{"compound": "intermetallic W3Mo3Ru7", "space_group": "R3m", "system": "neutral missing molybdenum atom (next to 2 Mo and 6 Ru), pure-element reservoirs, 52-atom supercell", "method": "optPBE-vdW", "remark": "doubtful: it includes the strain energy of another functional's geometry", "defect formation energy [eV]": 2.57}
{"compound": "MoVS2Se2", "space_group": "Pm", "system": "neutral missing selenium atom (site 3 of 4), pure-element reservoirs, 24-atom supercell", "method": "r2SCAN+D3(BJ)", "defect formation energy [eV]": 2.21}
{"compound": "PdNiAuIn2", "space_group": "P3m1", "system": "neutral Au-on-Ni antisite (next to 1 Au, 7 In and 3 Ni), 30-atom cell, from the pure elements", "method": "HSE", "remark": "doubtful: it includes the strain energy of another functional's geometry", "defect formation energy [eV]": -0.16}
{"compound": "intermetallic Ti6Rh7Al16", "space_group": "Fm-3m", "system": "neutral aluminum antisite on the rhodium site (site 1 of 2), pure-element reservoirs, 29-atom supercell", "method": "TM", "defect formation energy [eV]": 2.80}
{"compound": "scandium indium aluminum nitride Sc2InAl3N6", "space_group": "P-3m1", "system": "neutral nitrogen self-interstitial, pure-element reservoirs, 48-atom supercell", "method": "PET-OMat-S (machine-learned potential)", "defect formation energy [eV]": 3.25}
{"compound": "intermetallic Sc2Ag3", "space_group": "I4/mmm", "system": "neutral missing scandium atom, Sc-rich limit, 25-atom supercell", "method": "DFT-LDA", "remark": "doubtful: it includes the strain energy of another functional's geometry", "defect formation energy [eV]": 2.88}
{"compound": "Cd2Hg2SSe3", "space_group": "P3m1", "system": "neutral S vacancy, 32-atom cell, from the pure elements", "method": "MACE-MPA-0 (machine-learned potential)", "defect formation energy [eV]": 1.31}
{"compound": "ScAsS", "space_group": "P4/nmm", "system": "neutral Sc vacancy, 48-atom cell, from the pure elements", "method": "SOGGA11", "remark": "doubtful: it includes the strain energy of another functional's geometry", "defect formation energy [eV]": 6.78}
{"compound": "Ca7Sn2GeN2", "space_group": "Cmmm", "system": "neutral missing calcium atom (site 2 of 4), pure-element reservoirs, 24-atom supercell", "method": "r²SCAN", "defect formation energy [eV]": 2.81}
{"compound": "Al7P2As5", "space_group": "Imm2", "system": "neutral missing phosphorus atom, pure-element reservoirs, 28-atom supercell", "method": "GGA-PBEsol", "defect formation energy [eV]": 3.90}
{"compound": "SrTiPd6", "space_group": "P4/mmm", "system": "neutral Sr vacancy, 32-atom cell, from the pure elements", "method": "r2SCAN+SOC", "remark": "doubtful: it includes the strain energy of another functional's geometry", "defect formation energy [eV]": 3.07}
{"compound": "Ca2NH", "space_group": "Fd-3m", "system": "neutral N vacancy, 32-atom cell, from the pure elements", "method": "SevenNet-0+D3(BJ) (machine-learned potential)", "defect formation energy [eV]": 1.86}
{"compound": "W3Mo", "space_group": "C2/m", "system": "neutral Mo vacancy, 32-atom cell, Mo-rich", "method": "r²SCAN", "defect formation energy [eV]": 3.42}
{"compound": "Ti6Ga2C", "space_group": "P-62m", "system": "neutral H interstitial, 27-atom cell, from the pure elements", "method": "SOGGA11", "remark": "doubtful: it includes the strain energy of another functional's geometry", "defect formation energy [eV]": -0.44}
{"compound": "HMnNiO3", "space_group": "Cmc21", "system": "neutral interstitial lithium atom, pure-element reservoirs, 24-atom supercell", "method": "GGA-PBEsol", "defect formation energy [eV]": -0.40}
{"compound": "calcium silver nitride Ca2AgN", "space_group": "Cmcm", "system": "neutral missing nitrogen atom, pure-element reservoirs, 32-atom supercell", "method": "GGA-PBEsol", "remark": "doubtful: it relaxed to a cell whose proportions differ from the given one's by over 8%", "defect formation energy [eV]": 1.71}
{"compound": "zirconium titanium platinum silicide ZrTi3Pt4Si4", "space_group": "Pm", "system": "neutral missing titanium atom (site 2 of 3), pure-element reservoirs, 24-atom supercell", "method": "GGA-PBEsol", "defect formation energy [eV]": 3.27}
{"compound": "intermetallic La2Pd3Zn6", "space_group": "P31m", "system": "neutral missing lanthanum atom, pure-element reservoirs, 33-atom supercell", "method": "r2SCAN+SOC", "remark": "doubtful: it includes the strain energy of another functional's geometry", "defect formation energy [eV]": 3.61}
{"compound": "D019 Mg3Y", "system": "neutral magnesium self-interstitial, Mg-rich limit, 24-atom supercell", "method": "HSE", "remark": "doubtful: it includes the strain energy of another functional's geometry", "defect formation energy [eV]": 1.48}
{"compound": "Zr2Ti3N5", "space_group": "Immm", "system": "neutral B interstitial, 50-atom cell, from the pure elements", "method": "optPBE-vdW", "remark": "doubtful: it includes the strain energy of another functional's geometry", "defect formation energy [eV]": 4.14}
{"compound": "CdHg3Zn2Te6", "space_group": "Pm", "system": "neutral Zn vacancy (site 1 of 2), 24-atom cell, from the pure elements", "method": "SCAN", "remark": "doubtful: it includes the strain energy of another functional's geometry", "defect formation energy [eV]": 2.08}
{"compound": "intermetallic Zr3NbAl12", "space_group": "P4mm", "system": "neutral zirconium antisite on the aluminum site (site 1 of 8), pure-element reservoirs, 64-atom supercell", "method": "r²SCAN", "defect formation energy [eV]": 0.79}
{"compound": "Hf2Zr3C2N3", "space_group": "Cm", "system": "neutral zirconium antisite on the hafnium site (next to 6 N), pure-element reservoirs, 30-atom supercell", "method": "r2SCAN+SOC", "remark": "doubtful: it includes the strain energy of another functional's geometry", "defect formation energy [eV]": -0.12}
{"compound": "InAl3As2Sb2", "space_group": "R3m", "system": "neutral missing antimony atom (site 2 of 2), pure-element reservoirs, 32-atom supercell", "method": "r2SCAN+rVV10", "defect formation energy [eV]": 3.78}